orthorhombic GaAl3Sb2As2 [Pmm2, orthorhombic] was studied in HSE06 hybrid DFT, where its Vickers hardness (empirical estimate) equals 5.788 GPa, its longitudinal speed of sound in a polycrystal equals 5.141 km/s, its transverse speed of sound in a polycrystal equals 2.970 km/s and its elastic Debye temperature equals 331.4 K.